formula, symmetry, case, method, remark, lowest principal value of the saddle's elastic dipole less the ground state's orientation average (positive if it expands the crystal) [eV], middle principal value of the saddle's elastic dipole less the ground state's orientation average (positive if it expands the crystal) [eV], highest principal value of the saddle's elastic dipole less the ground state's orientation average (positive if it expands the crystal) [eV]
CaF2, Fm-3m, "Ti migration by the vacancy mechanism, path: the lowest for long-range travel, on Ca's site, paired with a vacancy of Ca, charge 0", HSE06, a rival form or path lies close; not checked against measurements, -3.4, 4.5, 11.8
α-quartz germania, P3121, "arsenic hopping between interstitial positions, path: the lowest for long-range travel, charge -1", r²SCAN, a rival form or path lies close; not checked against measurements, -3.6, -1.0, 10.1